DFT results

formula; symmetry; case; functional; remark; surface energy [J/m^2]; observed
hexagonal CaEu (112̄0); P6̄m2; 5.8 Å film; MACE-MPA-0 (machine-learned potential); -; 0.41; -
ramsdellite MnO₂ (001); Pnma; 9.3 Å film; PET-OMat-S (machine-learned potential); not the ground state; 0.66; -
CsMn2P2; I4/mmm; (101) surface, 3.7 Å film; DFT-PBE; -; 0.79; -
trigonal TiWC (112̄0); P3m1; 4.5 Å film; PET-OMAD-S (machine-learned potential); -; 3.48; -
CdZnSe2; P3m1; (11-20) surface, 4.2 Å film; DFT-PBE; -; 0.18; -
cubic W₄GaS₈ (001); F4̄3m; 4.9 Å film; PET-MAD-S 1.6 (machine-learned potential); -; 0.55; -
rhombohedral In₅P₂As₃ (112̄0); R3m; 8.6 Å film; rev-vdW-DF2; doubtful: it includes the strain energy of another functional's geometry; 0.61; -
2H-GaP (112̄0); -; 7.7 Å film; DFT-PBEsol; -; 0.77; GaP (F-43m): surface energy 2 J/m² (single crystal, (111) face, indentation bend fracture)
hcp Al (0001); -; 7.0 Å film; DFT-PBE; -; 0.73; Al (Fm-3m): mean surface energy 1.08 J/m² (at the melting point)
monoclinic WMoSi₄ (100); C2/m; 15.7 Å film; DFT-PBEsol; -; 2.73; -
Ga3AlAs4; Cm; (010) surface, 4.1 Å film; AM05; doubtful: it includes the strain energy of another functional's geometry; 0.54; -
monoclinic SiO₂ (010); Cc; 13.1 Å film; PET-MAD-S 1.6 (machine-learned potential); -; 1.95; SiO2 (amorphous): mean surface energy 0.259 J/m² (296 K, surface in air, HF solution calorimetry)
monoclinic YScN₂ (010); C2/m; 6.6 Å film; DFT-PBEsol; -; 2.26; -
NbAlMo; P3m1; (11-20) surface, 9.0 Å film; DFT-PBEsol; -; 2.36; -
orthorhombic PtNiGe₂ (100); Pmn2₁; 3.6 Å film; DFT-PBEsol; -; 1.16; -
rhombohedral BeHg₂Zn₂Te₅ (112̄0); R3m; 6.6 Å film; PET-MAD-S 1.6+D3(BJ) (machine-learned potential); -; 0.37; -
trigonal KAlMo₂O₈ (101̄0); P3̄m1; 9.7 Å film; DFT (LDA); doubtful: it includes the strain energy of another functional's geometry; 2.16; -
Nb; Im-3m; (110) surface, 14.0 Å film; DFT-PBEsol; doubtful: it includes the strain energy of another functional's geometry; 2.29; Nb (Im-3m): mean surface energy 2.21 J/m² (at melting point, in vacuum, zero creep)
chalcopyrite MgSiN2; I-42d; (110) surface, 4.9 Å film; DFT-PBE; doubtful: it includes the strain energy of another functional's geometry; 2.04; -
tetragonal Sc₃InN₄ (100); I4/mmm; 11.3 Å film; DFT-r2SCAN; -; 1.21; -
trigonal Cu₂GaAlO₄ (101̄0); P3̄m1; 10.1 Å film; DFT-PBEsol; -; 0.90; -
rock-salt ZrC; Fm-3m; (001) surface, 9.4 Å film; DFT-PBE; -; 1.61; ZrC (Fm-3m): mean surface energy 0.9 J/m²
monoclinic Hf₄TiC₅ (100); C2/m; 18.6 Å film; DFT-PBEsol; -; 4.29; -
rhombohedral Al₂PAs (112̄0); R3m; 9.9 Å film; PBE+D3(BJ); doubtful: it includes the strain energy of another functional's geometry; 1.02; -